LDA gives Nb<sub>2</sub>BiS<sub>6</sub> in C2/m a near-Fermi-level density of states (DOS, window half-width ≈ 0.2 eV) of 0.184 states/eV per atom. r²SCAN predicts that ordered Mg<sub>0.2</sub>Cd<sub>0.4</sub>Hg<sub>0.4</sub>Se in R3m has an average electron effective mass of 0.05 m0. AM05 predicts that HfCr<sub>4</sub>Al<sub>3</sub> in P4/mmm (remark: doubtful: it includes the strain energy of another functional's geometry) has an E<sub>form</sub> of 0.09 eV atom⁻¹. r2SCAN+rVV10 gives Zn<sub>4</sub>MnSe<sub>4</sub>Te in I-4 (on the lattice of Cd4MnSe4Te) a net magnetic moment μ of 0.50 μB per atom. PET-OMAD-S (machine-learned potential) gives ordered Mg<sub>0.4</sub>Hg<sub>0.6</sub>S<sub>0.8</sub>Se<sub>0.2</sub> in Imm2 a volume of 24.8 Å^3/atom. vdW-DF2 predicts that Yb<sub>4</sub>As<sub>2</sub>O in I4/mmm (remark: 4f levels left out) has a directionally averaged hole effective mass (harmonic mean) of 0.245 m0 and a median photon energy of the optical transitions of 3.668 eV. HSE06 predicts that cubic spinel ZnGa<sub>2</sub>O<sub>4</sub> has a calculated E<sub>g</sub>^dir of 4.529 eV and a median photon energy of the optical transitions of 11.59 eV. r²SCAN predicts that WMg<sub>6</sub> in Fm-3m has a Hill-averaged Poisson ratio of 0.283, a polycrystalline longitudinal sound velocity of 5.145 km s⁻¹, an isotropic aggregate V<sub>S</sub> of 2.831 km s⁻¹ and a Debye temperature (elastic) of 336.1 K. SevenNet-l3i5 (machine-learned potential) predicts that Au<sub>2</sub>GaAl<sub>2</sub> in Cmc2<sub>1</sub> (remark: doubtful: it relaxed to a cell whose proportions differ from the given one's by over 8%) has a Voigt–Reuss–Hill shear modulus of 6.73 GPa, a VRH Young's modulus of 19.58 GPa, a Hill-averaged Poisson ratio of 0.455, a polycrystalline longitudinal sound velocity of 2.933 km s⁻¹, an isotropic aggregate V<sub>S</sub> of 0.841 km s⁻¹ and a Debye temperature (elastic) of 108.8 K. r²SCAN gives WRe<sub>4</sub>Al in F-43m (remark: without LO-TO splitting) a top zone-centre optical mode of 294 cm-1. MS2 gives CaTeF6 in C2/m a calculated E<sub>g</sub>^dir of 4.540 eV. LDA gives CaScSeS in R3m a volume of 19.9 Å^3/atom. LDA predicts that BaB<sub>2</sub>PbO<sub>6</sub> in R-3 has a calculated electronic band gap of 2.11 eV. PBEsol predicts that Ga5Al3As8 in R3m (-0.5% uniaxial strain along [11-20]) has a calculated electronic band gap of 0.70 eV. HSE06 gives Nb<sub>10</sub>Sn<sub>7</sub> in P-31m (remark: without LO-TO splitting) a top zone-centre optical mode of 274 cm-1. PET-OMat-S (machine-learned potential) gives HfMo2Si3C6 in P3m1 a lowest optical-branch frequency at the BZ center (negative for an imaginary mode) of 39.96 cm-1.